Simulation summary

| Compound | Symmetry | Case | Functional | Calculated electronic band gap [eV] |
|---|---|---|---|---|
| dichromium pentafluoride | C2/c | - | r2SCAN+U | 1.2 |
| Cu2HgSnTe3.6S0.4 | I-42m | random alloy | hybrid DFT (HSE06) | 0.4 |
| GdxY1−xVO3 (x = 0.875) | Pnma | random alloy | hybrid DFT (HSE06) | 2.4 |
| MgxZn1−xSiP2 (x = 0.5) | I-42d | random alloy | hybrid DFT (HSE06) | 2.0 |
| Cu2HgSiSeS3 | Pmn21 | random alloy | hybrid DFT (HSE06) | 1.5 |
| (InxLa1−x)2O3 (x = 0.625) | Ia-3 | random alloy | hybrid DFT (HSE06) | 3.3 |
| NixMg1−xTa2O6 (x = 0.75) | P42/mnm | random alloy | hybrid DFT (HSE06) | 4.4 |
| GeS1−xSex (x = 0.25) | Pnma | random alloy | hybrid DFT (HSE06) | 1.6 |
| TixV1−xO2 (x = 0.75) | Pbca | random alloy | hybrid DFT (HSE06) | 2.6 |
| Ca2Ga1.786Al0.214O5 | Ima2 | random alloy | hybrid DFT (HSE06) | 4.2 |
| ThS2Cl2 | C2/m | - | r2SCAN+rVV10 | 2.3 |
| Ca3Ge0.095Sn0.905O | Pm-3m | random alloy | hybrid DFT (HSE06) | 0.4 |
| CdCoCl4 | C2/m | - | r2SCAN+U+rVV10 | 3.3 |
| La3Ir0.25Nb0.75O7 | Cmcm | random alloy | hybrid DFT (HSE06) | 1.8 |
| PaOBr | C2/m | - | r2SCAN+rVV10 | 0.3 |
| PtIrTe4 | P2/m | - | r2SCAN+rVV10 | 0.0 |